According to r2SCAN+rVV10, nevskite (BiSe) (P-3m1) has a shear modulus G of 19 GPa and a Young's modulus E of 48 GPa. According to r2SCAN+rVV10, ScCoPdIn (P4/nmm) has a shear modulus G of 63 GPa and a Young's modulus E of 162 GPa. At the r2SCAN+rVV10 level, AgZn2InSe4 (R3m) shows a shear modulus G of 20 GPa and a Young's modulus E of 54 GPa. At the r2SCAN+rVV10 level, Li2C2O4·10H2O (P-1) shows a shear modulus G of 9 GPa and a Young's modulus E of 23 GPa.